* GaZn$_3$Cu$_4$La$_2$ [P$\bar{4}$m2], neutral Ga self-interstitial, 30-atom host supercell: DFT-LDA density of electronic states g(E) within roughly 0.4 eV on either side of the Fermi level 0.550 states/eV per atom
* Ti$_3$Se$_4$ [P6$_3$/m], Rh-for-Ti substitution, 1-in-12 replacement: r2SCAN meta-GGA energy of substitution 2.58 eV
* Sn$_3$Ti$_2$Se$_{10}$ [P$\bar{1}$], Bi-for-Se substitution (site 2 of 5), 1-in-20 replacement: HSE06+D3(BJ) density of electronic states g(E) within roughly 0.4 eV on either side of the Fermi level 0.159 states/eV per atom
* Zr$_2$O$_2$TeS [Cm]: SevenNet-0 (machine-learned potential) (remark: doubtful: it includes the strain energy of another functional's geometry) formation enthalpy -2.12 eV per atom
* Ga$_8$PtY$_2$ [P4/mmm], neutral C interstitial, 44-atom host supercell: DFT (PBEsol) density of electronic states g(E) within roughly 0.4 eV on either side of the Fermi level 0.334 states/eV per atom
* (110) Ni$_3$Pd$_2$Co$_2$ surface [Imm2], film thickness 10.4 Å: r2SCAN meta-GGA net spin moment 0.99 μB/atom
* Na4Zn2FeCuF12 [Cm]: r2SCAN meta-GGA net spin moment 0.25 μB/atom
* AlGa$_3$N$_2$P$_2$ [P1], neutral Al vacancy (4-fold site), 32-atom host supercell: r2SCAN meta-GGA (remark: doubtful: the result may have an error that comes from the set-up or the analysis) average outward relaxation of the first-neighbor shell around the defect 0.607 Å
* Sc$_2$SiGeO$_7$ [P2$_1$]: r2SCAN meta-GGA mean interatomic distance between silicon and its 4 nearest neighbouring atoms 1.633 Å, mean interatomic distance between germanium and its 4 nearest neighbouring atoms 1.739 Å
* Fe7Ni2, (0001) film, about 7 Å thick ({111} on the underlying cubic axes), with Mn for the outermost Fe: DFT-LDA net spin moment 2.27 μB/atom
* (11$\bar{2}$0) Ni$_3$PtCo surface [R3m], film thickness 7.7 Å: HSE06 hybrid DFT density of electronic states g(E) within roughly 0.2 eV on either side of the Fermi level 0.214 states/eV per atom, spin polarization P close to the Fermi level -1.25 %, maximum local spin moment 2.220 Bohr magnetons
* CoFe$_6$, (11$\bar{2}$0)-cut slab, around 10 Å thick, {321} surface in the parent cubic setting, substitutional Al on the outermost Fe sites: HSE12s (remark: doubtful) E$_{vac}$ − E$_F$ 4.40 eV